optB88-vdW//rev-vdW-DF2 gives the reaction SiF2CH3* → CH3* + SiF2* on Mo(110) (remark: the same calculation in rev-vdW-DF2 missed its lab check) an Ea from the adsorbed reactant of 0.66 eV.
r²SCAN+rVV10//rev-vdW-DF2 predicts that the reaction CH3NHCHCH2* → CH3NHCCH2* + H* on Ru(0001) (remark: the same calculation in rev-vdW-DF2 missed its lab check) has an Ea from the adsorbed reactant of 0.33 eV and a transition-state energy referenced to the vapor-phase reactant of -2.10 eV.
RPBE//rev-vdW-DF2 predicts that Rh(CH₂CHCH₂)₂(a) → Rh(CH₂CHCH₂)(a) + CH₂CHCH₂(a) on the rhodium (211) surface has an Ea from the adsorbed reactant of 0.02 eV.
optB88-vdW//rev-vdW-DF2 predicts that the reaction CCCC* → CCC* + C* on Al/Rh-terminated RhAl(110) (remark: the same calculation in rev-vdW-DF2 missed its lab check) has an Ea from the adsorbed reactant of 2.27 eV.